Calculated properties

| formula | symmetry | theory | result |
|---|---|---|---|
| MgZrF6 | Fm-3m | HISS | computed energy band gap 10.34 eV |
| NiAl₄ | R3̄m, No. 166 | r²SCAN | lowest zone-centre optic mode frequency (negative when imaginary) 100.7 cm⁻¹ |